Computed values

| compound | symmetry | system | functional | remark | result |
|---|---|---|---|---|---|
| AgMgCuSe2 | P2/c | - | DFT-r2SCAN | - | Ag-site bond length averaged over the 6 nearest neighbours 2.853 Å |
| Ni3IrCo4 | C222 | - | PET-OMat-S (machine-learned potential) | - | Voigt–Reuss–Hill shear modulus 97.01 GPa; aggregate Young's modulus Y (VRH) 246.1 GPa; largest normal-mode wavenumber at the simulation cell's Brillouin-zone center 259.9 cm^-1; ΔE$_{mix}$ vs. I41/amd IrCo and I41/amd NiCo 12.72 meV atom⁻¹; polycrystalline Poisson's ratio ν (Hill average) 0.268; longitudinal wave velocity of the polycrystalline aggregate 5.278 km s⁻¹ |
| triclinic GaAlCdSe$_{3}$Te | P1, triclinic | ε$_{biax}$ = +1.5% in the (100) plane | DFT-r2SCAN | - | total (electronic + ionic) dielectric constant 10 |
| rhombohedral TlLi$_{2}$SbBr$_{6}$ | R-3, rhombohedral | - | optB88-vdW | - | B$_{0}$ 15 GPa |
| orthorhombic Ca$_{4}$AsPF$_{2}$ | Pmm2, orthorhombic | - | DFT-r2SCAN | - | volume 22 Å3/atom |
| tetragonal BaZn$_{2}$SiSn | I4mm, tetragonal | - | SevenNet-0 (machine-learned potential) | - | Voigt–Reuss–Hill shear modulus 12.61 GPa; aggregate Young's modulus Y (VRH) 34.58 GPa; elastic stiffness c11 64.14 GPa; elastic stiffness c12 27.89 GPa; elastic stiffness c13 39.47 GPa; elastic stiffness c33 62.44 GPa |
| RhPtAl2 | Fm-3m | - | SevenNet-0 (machine-learned potential) | doubtful: the cell is unstable against strain in DFT | Voigt–Reuss–Hill shear modulus 21.13 GPa; aggregate Young's modulus Y (VRH) 61.12 GPa; polycrystalline Poisson's ratio ν (Hill average) 0.446; longitudinal wave velocity of the polycrystalline aggregate 4.571 km s⁻¹; transverse elastic wave velocity in the polycrystal 1.427 km s⁻¹; Debye temperature Θ$_{D}$ from the average sound velocity 200.4 K |
| tetragonal GaLuAg$_{2}$Se$_{4}$ | I-4, tetragonal | - | DFT-HSE06 | - | E$_{form}$ -0.9 eV per atom |